Computed values

GGA-PBEsol run on Sn3Ge4 [P-1, triclinic], Sb_Sn center (site 3 of 3), on 1 of 12 sublattice sites finished: mean density of states in a window of roughly ±0.4 eV centred on EF = 0.163 states/eV per atom